Computed values

With DFT (PBEsol), we obtain for Sr₂Mg₂ZnAu₃Al₄ in Cm, no. 8 a volume of 21 Å³/atom.
Calculations on hexagonal Ni₂In in P6₃/mmc, no. 194 with DFT (r2SCAN) yield a lattice constant a of 4.268 Å, a lattice constant c of 5.190 Å, a density of 9.418 g/cm³, a mean distance to the nearest neighbour of 2.508 Å and a shortest distance from Ni to another atom of 2.464 Å. When it is measured, a = 4.18, c = 5.15 Å (NiAs type, composition may deviate from nominal).
With DFT-LDA, we obtain for InGe2Te3 in Immm (+3% biaxial strain in the (001) plane) a density of states within about 0.2 eV of the Fermi level of 0.418 states/eV per atom.
Calculations on C₁₂H₁₆Cl₂AuN₄O₂ in P-1, no. 2 (+1.6% biaxial strain in the (001) plane) with r2SCAN+D3(BJ) yield a longest distance from Cl to its first shell of neighbours of 2.674 Å and a strain normal to the (001) plane of -0.964 %.
Calculations on TiAl2 in I41/amd with PBEsol+DMFT yield a largest lasting moment of a d shell in the paramagnet of 0.086 μB, a largest instantaneous moment of a d shell of 1.651 μB and a mass enhancement of the quasiparticles of 1.148.
Calculations on Zn3In2Se6 in R3 with hybrid DFT (HSE06) yield a lattice constant a of 7.039 Å, a lattice constant c of 20.03 Å, a density of 5.215 g/cm³, a mean distance to the nearest neighbour of 2.485 Å, a shortest distance from Se to its first shell of neighbours of 2.407 Å and a longest distance from Se to its first shell of neighbours of 2.640 Å.
Calculations on TaMo₂Si₃C₆ in P3m1, no. 156 with MACE-MPA-0 (machine-learned potential) (remark: without LO-TO splitting) yield a highest zone-center phonon frequency of 811 cm-1.
With hybrid DFT (HSE06), we obtain for Ni₂Cu₇Sn₃ in Imm2, no. 44 a formation energy of -0.1 eV/atom.